DFT results

RbKCd$_2$Br$_6$ (C2/c, #15) was studied in r2SCAN+rVV10, where its unsigned quadrupole coupling constant (QCC) of K equals 1.15 MHz, its highest zero-field quadrupole resonance frequency of the K nuclei equals 0.577 MHz, its electric field gradient V$_{zz}$ at Cd equals -10.2 ×10²¹ V/m² and its EFG asymmetry parameter η at the Cd site equals 0.68.
CsKSiTeS$_2$ (C2/m, #12) was studied in r2SCAN+rVV10, where its unsigned quadrupole coupling constant (QCC) of K equals 2.01 MHz, its highest zero-field quadrupole resonance frequency of the K nuclei equals 1.06 MHz, its electric field gradient V$_{zz}$ at Si equals -3.08 ×10²¹ V/m², its EFG asymmetry parameter η at the Si site equals 0.82, its electric field gradient V$_{zz}$ at Te equals 52.3 ×10²¹ V/m² and its EFG asymmetry parameter η at the Te site equals 0.13.
Ba$_2$GaAl$_7$ (P$\bar{4}$m2, #115) was studied in r2SCAN, where its unsigned quadrupole coupling constant (QCC) of Ga equals 27.1 MHz and its highest zero-field quadrupole resonance frequency of the Ga nuclei equals 13.5 MHz.
Sc$_3$Zr$_3$CuTe$_2$ (P$\bar{6}$2m, #189) was studied in r2SCAN, where its unsigned quadrupole coupling constant (QCC) of Zr equals 19.1 MHz, its highest zero-field quadrupole resonance frequency of the Zr nuclei equals 5.52 MHz, its electric field gradient V$_{zz}$ at Cu equals -3.22 ×10²¹ V/m², its EFG asymmetry parameter η at the Cu site equals 0.00, its unsigned quadrupole coupling constant (QCC) of Cu equals 17.1 MHz and its highest zero-field quadrupole resonance frequency of the Cu nuclei equals 8.57 MHz.
MnTiV4O12 (C2) was studied in r2SCAN+U, where its unsigned quadrupole coupling constant (QCC) of Ti equals 13.6 MHz and its highest zero-field quadrupole resonance frequency of the Ti nuclei equals 2.87 MHz.
Within r2SCAN, Sr$_2$TmNbO$_6$ (Imm2, #44) is found to have an unsigned quadrupole coupling constant (QCC) of Nb of 2.86 MHz and a highest zero-field quadrupole resonance frequency of the Nb nuclei of 0.475 MHz.
C$_{11}$H$_{10}$ClNO$_2$S (P$\bar{1}$, #2) was studied in r2SCAN+rVV10, where its unsigned quadrupole coupling constant (QCC) of S equals 43.1 MHz, its highest zero-field quadrupole resonance frequency of the S nuclei equals 23.9 MHz, its electric field gradient V$_{zz}$ at Cl equals 34.7 ×10²¹ V/m², its EFG asymmetry parameter η at the Cl site equals 0.04, its unsigned quadrupole coupling constant (QCC) of Cl equals 68.6 MHz and its highest zero-field quadrupole resonance frequency of the Cl nuclei equals 34.3 MHz.
Ba$_7$Bi(BO$_3$)$_6$ (R$\bar{3}$, #148) was studied in r2SCAN, where its unsigned quadrupole coupling constant (QCC) of B equals 2.95 MHz and its highest zero-field quadrupole resonance frequency of the B nuclei equals 1.50 MHz.